First-principles data

moctezumite (UPbTe<sub>2</sub>O<sub>8</sub>) by r²SCAN+rVV10 → density 7.45 g/cm³, energy above competing phases -11 meV/atom, cohesive energy 5.02 eV/atom [expt.: density 7.25 g/cm³ (moctezumite, X-ray)]